## cubic InP (space group #216), S_P substitutional defect at a 30° Shockley partial with P core, Burgers vector 1/6⟨112⟩, line along ⟨110⟩, glide plane (111), core structure: glide set, with its core atoms paired along the line, one defect per 16.7 Å of line
r²SCAN results
nearest-neighbour distance of S in the bulk, charge state +1: 2.65 Å
Löwdin partial charge of S in the bulk for the +1 charge state: -0.28 e

## ZnS (space group F-43m), S on Zn's site at the Zn core of the 30° Shockley partial, Burgers vector 1/6⟨112⟩, line along ⟨110⟩, glide plane (111), core structure: glide set, unreconstructed, one defect per 15.2 Å of line
r²SCAN results
shortest bond length of S at the dislocation core in the -2 charge state: 2.08 Å
Löwdin Q(S), core site, charge state -2: -0.50 e
separation between the most favourable binding site and the centre of the dislocation core in charge state -2: 1.1 Å
percentage excess in Voronoi volume, in the pristine core, at its preferred site in charge state -2: 14.1 %